Simulation summary

Within HSE06 on r2SCAN geometries, an O atom (bonded to 4 In; 3.27 Å from the defect) at an O vacancy holding two H (charge 0; as two H on metals; the missing O was bonded to 3 In; nearest metals In at 1.9 Å, In at 2.1 Å, In at 2.1 Å, In at 3.7 Å and In at 3.7 Å) in non-crystalline In-Ga oxide of metal composition In:Ga = 3:1 (remark: such values missed their lab check; a learned potential made the glass) is found to have a ¹⁷O quadrupole coupling constant (C_Q) of -0.94 MHz. The (332) surface of Al3Sc (L12 structure, unreconstructed, vicinal to (111), second lowest-energy edge termination in PBEsol at midway chemical potentials, whose least coordinated atom is Sc with 7 neighbours, with 0.33 more Sc atoms per period than the crystal and its terraces would have) was studied in PBEsol (remark: not checked against measurements), where its E$_{vac}$ − E$_F$ equals 4.11 eV. Within a collision-limit estimate on ωB97M(2)//PBE0-D3(BJ), the gas-phase reaction Ta(NEt)Br3 → Ta(NEt)Br2 + Br (remark: not checked against measurements) is found to have a log10 of the upper limit to the high-pressure-limit rate constant (s⁻¹) at 200 °C of -28.0, a log10 of the upper limit to the high-pressure-limit rate constant (s⁻¹) at 300 °C of -20.1 and a log10 of the upper limit to the high-pressure-limit rate constant (s⁻¹) at 400 °C of -14.5. the aqueous cleavage of the Si-O bond of SiF2-O in the ring SiF2O(SiH2O) (a cluster model of strained SiO2) by acid hydrolysis with H3O⁺ (3 extra explicit H2O, [etchant] = 1 M, associative pathway) was studied in r2SCAN-D4/SMD//B3LYP-D4 (remark: this method missed its lab check; no saddle was found, so a constrained structure stands in for it; probably too high, as the hydronium must stay beside the bond), where its free energy of the Si–O bond-forming transition state TS1 relative to the isolated reactants at 25 °C equals 34.0 kJ mol⁻¹. one Ni atom on a free-standing pristine PtS$_2$ monolayer with the octahedral 1T structure was studied in RPBE on r2SCAN+rVV10 geometries (remark: the same calculation in r2SCAN+rVV10 missed its lab check), where its binding energy at the most stable site, relative to the free atom (positive = bound) equals 2.44 eV. Within r2SCAN+rVV10//rev-vdW-DF2, dissociation of adsorbed Al(CH$_3$)F into Al(CH$_3$)* and F* on Al-terminated Al$_3$Ta(110) (remark: the same calculation in rev-vdW-DF2 missed its lab check; the top lies below the separated reactants or products) is found to have an activation barrier relative to the adsorbed reactant of 0.66 eV. Within HSE06 ΔSCF on r2SCAN+rVV10 geometries, a surface N atom (bonded to 2 H and Si, and to Al of the adsorbate; level with the adsorbate-free surface's top heavy atom; one of 2 alike) beside the adsorbed product of the step N-AlMe(OiPr)* + NH3 → N-Al(NH2)(OiPr)* + CH4 (earlier: AlMe2(OiPr) monomer binds at N-H and loses Me as CH4) on β-Si$_3$N$_4$(0001) surface with 6.0 NH$_2$ and 6.0 NH groups per nm² (at a coverage of 0.67/nm²) (remark: its lab check passed, but had no case like this; the product may have lower forms) is found to have a N 1s BE (vs. E$_{vac}$ of the adsorbate-free surface, one-point calibration to experiment) of 402.68 eV and a N 1s CLS relative to the substrate component of 2.24 eV. Within LAK on r2SCAN geometries, a Ga atom (bonded to 4 O at 1.79 to 1.89 Å) in reduced-density amorphous InGaZnO$_4$ (ρ = 5.24 g cm⁻³) (quenched sample no. 3, free of defects) (remark: such values missed their lab check; a learned potential made the glass) is found to have a ⁷¹Ga C_Q of 14.6 MHz. Within r2SCAN, AlN [P6$_3$mc] (wurtzite-type, sheared along [$\bar{1}$$\bar{1}$23] on (11$\bar{2}$2) with the remaining stresses relaxed to zero) is found to have a lowest phonon frequency on a small supercell's q-grid at shear strain γ = 21% (zone-center acoustic modes omitted, negative for an unstable mode) of 3.77 THz. CoCp2 adsorbed on Co/Si-terminated CoSi(100) precovered with 20.5 Co per nm² (periodic surface cell of 1.56 square nanometres) was studied in r2SCAN+rVV10//rev-vdW-DF2 (remark: the same calculation in rev-vdW-DF2 missed its lab check on clean surfaces; the energy of spin polarization is rev-vdW-DF2's; it may split as it lands; the slab's lower magnetic state isn't used), where its adsorbate binding energy (negative = attractive) equals -1.95 eV. gaseous Si(vinyl)Cl2⁺ (singlet, cation of: dichloro(vinyl)silicon) was studied in ωB97X-D3(BJ), where its Hirshfeld partial charge on silicon equals 0.62 e, its sum of Hirshfeld atomic charges over the vinyl group equals 0.20 e and its net charge on each Cl atom from Hirshfeld population analysis equals 0.09 e. Within optB88-vdW//rev-vdW-DF2, the decomposition of surface-bound SiClN(CH$_3$)$_2$ to surface-bound N(CH$_3$)$_2$ and SiCl on silicon-terminated NiSi$_2$(111) (remark: not checked against measurements) is found to have a reaction energy E$_{rxn}$, non-interacting separate adsorbates of 0.23 eV. conversion of surface-bound cyclo[CH(O)CHCHCHCH] to cyclo[CCH(O)CHCHCH] by O adatoms, with OH* as co-product, on Ru(10$\bar{1}$5) was studied in optB88-vdW//rev-vdW-DF2 (remark: not checked against measurements), where its reaction energy E$_{rxn}$, non-interacting separate adsorbates equals 0.36 eV. the gas-phase ion-pair dissociation e⁻ + MgCl(NH$_2$) → Mg(NH$_2$)⁺ + Cl⁻ + e⁻ was studied in B2GP-PLYP-D3(BJ)//ωB97X-D3(BJ) (remark: not checked against measurements), where its E$_{th}$ (thermochemical, 0 K) equals 8.40 eV. Within optB88-vdW on rev-vdW-DF2 geometries, an ordered monolayer of the phosphonic acid C8H19O3P (R-PO(OH)2 → RPO3H* + ½ H2, R = octyl) on bare W(110) surface (Γ = 4.04 molecules nm⁻², 2/cell) (remark: not checked against measurements; noisy by about 0.05 eV) is found to have a bare-surface work function Φ$_0$ of 5.07 eV. Within PBE0-D3(BJ), gaseous Sn(NMe2)(OH)3 is found to have a distance from the central Sn to the ligand N atom of 1.993 Å, a distance from the central Sn to the ligand O atom of 1.957 Å, an intrinsic atomic orbital charge on the central Sn of 1.78 e and a Q$_{Bader}$ of the central Sn of 2.39 e. Within RPBE-D3//r2SCAN+rVV10, Ge(100)-(2×1) with one SH and one H on each dimer (SH all on the same side of the row) and adsorbed HCl (molecular adsorption, coverage 0.78 nm⁻²) (remark: not checked against measurements) is found to have an electronic adsorption energy ΔE$_{ads}$, exothermic negative of -0.32 eV. Within r2SCAN, an added Si atom (bonded to 4 O at 1.62 to 1.68 Å; 3.4 Å into the amorphous HfO2 from the electrode's outer plane) at Si on Hf's site (3.4 Å into the amorphous HfO2 from the electrode's outer plane) in a stack of amorphous HfO2 and amorphous SiO2 between TiN(001) electrodes with 1.7 more O per nm² (remark: one small model of the interface; includes a wider rearrangement of the stack) is found to have a ground-state net Bader charge on the silicon atom of 3.29 e and a number of electrons gained by the core-ionized atom in bands within ~1 eV of E$_F$ of 0.02. SiH$_4$* + Br* → SiH$_3$* + HBr* on the Si-terminated TiSi(210) surface (b < c < a) was studied in r2SCAN+rVV10//rev-vdW-DF2 (remark: the same calculation in rev-vdW-DF2 missed its lab check; only an estimate, as no saddle converged), where its barrier height from the separately adsorbed reactants equals 1.53 eV. SiH$_2$I$_2$(ads) → SiH$_2$I(ads) + I(ads) on Si-terminated tetragonal WSi$_2$(112) was studied in r2SCAN+rVV10//rev-vdW-DF2 (remark: the same calculation in rev-vdW-DF2 missed its lab check), where its activation barrier relative to the adsorbed reactant equals 0.23 eV and its energy of the activated complex relative to the reactant in the gas phase equals -0.43 eV. The reaction Al* + 3 F* + 3 HI(g) → Al vacancy + AlI3(g) + 3 HF(g) at a top Al atom (originally bonded to 3 O and 3 F) on fluorinated α-Al$_2$O$_3$(0001) with 15.3×10¹⁴ F/cm² (in-plane supercell area: 1.37 nm2) was studied in ωB97M-V//r2SCAN+rVV10 (remark: r2SCAN+rVV10 missed its lab check on which materials etch), where its overall ΔE per removed atom equals 5.64 eV. ZnMe2 adsorbed on bare TiN(100) (molecular adsorption, coverage 0.86 nm⁻²) was studied in vdW-DF2 (remark: the same calculation in r2SCAN+rVV10 missed its lab check), where its electronic adsorption energy ΔE$_{ads}$, exothermic negative equals -0.44 eV. single Hf atom on free-standing ML 1H-MoS$_2$ with a pair of nearest-neighbour vacant S columns was studied in HSE06+rVV10 on r2SCAN+rVV10 geometries (remark: the same calculation in r2SCAN+rVV10 missed its lab check; a lower state that displaces an atom of the sheet isn't counted), where its binding energy at the most stable site, relative to the free atom (positive = bound) equals 7.42 eV and its energy of the lowest-energy site referenced to the adatom on the pristine sheet equals -4.79 eV. Within PBEsol ΔSCF on r2SCAN+rVV10 geometries, a B atom (in BCl2; bonded to 2 Cl, and to Co of the surface) of reacted BCl3 (split into BCl2 (on Co and Si) and Cl (on Co and Si)) on CoSi$_2$(111) without adsorbates, its outer trilayer consisting of one Co plane between two Si planes (at a coverage of 0.91/nm²) (remark: its lab check passed, but had no case like this; other products may be lower) is found to have a B 1s core-level binding energy (CLBE, Fermi-level reference, aligned to one measured peak) of 190.84 eV. Within HSE06 (relaxed in HSE06), a peroxide center from intrinsic hole trapping (q = +2) in amorphous indium-gallium-zinc oxide with a metal atom ratio of 3:1:1 (arithmetic mean over sites at the VB maximum) (remark: a learned potential made the glass; not checked against measurements, and a related check on crystals missed) is found to have an effective electron correlation energy (U) of -0.63 eV. Within r2SCAN+rVV10, single Au atom on free-standing ML 1H-WS$_2$ with one empty S column (remark: not checked against measurements) is found to have a penetration barrier through the sheet from the landing site of 4.01 eV. Within DD-r2SCAN, Se on O's site in α-quartz SiO2 [P3221] (in its lowest form at each charge) (remark: not checked against measurements) is found to have a relaxation volume in charge state +1 with the Fermi level at the valence band maximum of 21.2 Å³ and a defect relaxation volume in charge state +1 at E$_F$ = E$_{CBM}$ of 41.8 Å³. Within HSE06, near-interface H interstitial in the m-HfO$_2$(001)/a-SiO$_2$ stack (depth of 1.5 Å in amorphous SiO$_2$ from interface 1, 1 O neighbor(s) in charge state +1, 1 Si neighbor(s) in charge state -1) (remark: one site in one model; the H stays a proton, with its electrons on the stack's own atoms) is found to have a total spin magnetization in charge state 0 of 1 μB, a shortest interatomic distance from the H atom to a bonded neighbour, O, charge state 0 of 0.962 Å, a net atomic charge on the H atom from IAO population analysis, charge state 0 of 0.44 e and a highest Hirshfeld atomic spin density, on Hf, q = 0 of 0.33 μB. Within RPBE on rescaled r2SCAN geometries, decohesion at a (111) layer of interstitial helium atoms in Cu [Fm$\bar{3}$m] (1 He per 4 primitive in-plane unit cells (planar density 4.52 × 10¹⁴ cm⁻²), electrically neutral cell, fracture plane between layers initially 2.06 Å apart) (remark: not checked against measurements; the guests' form in the crystal is probably only metastable) is found to have a change in relaxed work of separation per He atom (bulk-to-surface segregation energy, negative if embrittling) of -3.96 eV, a relaxed (W$_{sep}$ − W$_{sep}$,pure)/W$_{sep}$,pure of -122.0 % and a relaxed work of separation W$_{sep}$ (both surfaces combined) of -0.490 J/m². one Mo atom on free-standing monolayer 1H-MoSe2 with one Mo vacancy (at the saddle point for penetration through the sheet) was studied in r2SCAN+rVV10, where its distance from the sheet's mid-plane equals 2.19 Å, its Bader charge of Mo equals 1.00 e, its Hirshfeld magnetic moment of Mo equals 2.45 μB, its total spin moment M$_{tot}$ equals 0 μB, its shortest Mo-Se distance equals 2.37 Å and its deformation energy, E$_{def}$, of the 2D sheet equals 0.98 eV. beryllium-doped InAs (F-43m) with a dopant concentration of 2.8×10²⁰ atoms/cm³ (1.56% of the indium replaced) (non-SOC calculation, ordered array of charge-neutral dopants, undoped r2SCAN+rVV10 cell parameters) was studied in LAK on r2SCAN geometries (remark: not checked against measurements), where its hole Fermi energy (E$_v$ − E$_F$) with the acceptors replaced by host atoms and their holes compensated by jellium equals 0.111 eV. Within HSE06 + a hydrogenic model with r2SCAN's band mass, a substitutional I impurity at the Te site ($\mathrm{I_{Te}}$) in α-GeTe (remark: spin-orbit coupling matters here, and is left out; this method missed its lab check) is found to have a donor level (+1/0) above E$_v$ of 0.73 eV and a donor ionization energy (+1/0) of 0.00 eV.